Calculated properties

Q: What does optB88-vdW//rev-vdW-DF2 give for the dissociation of adsorbed SiH2F2 into adsorbed SiHF2 and H on Ir(100) (remark: the same calculation in rev-vdW-DF2 missed its lab check; it probably has a faster way to split; no saddle, as the path falls straight to the products; a reactant or product has no intact minimum)?
A: The energy of the proposed path's top relative to the gas-phase reactant is -0.31 eV.

Q: What does rev-vdW-DF2 give for the dissociation RuCl2(CO)3* → RuCl(CO)3* + Cl* on the mixed Ru/Si-terminated RuSi(110) surface (CsCl structure) precovered with 16.5 Ru atoms per nm² (A = 0.97 nm²) (remark: this method missed its lab check on clean surfaces' barriers; the program warned about an electronic state; no saddle, as the path falls straight to the products; further bonds break past the saddle; the top lies below the separated reactants or products)?
A: The energy of the proposed path's top relative to the gas-phase reactant is -6.09 eV.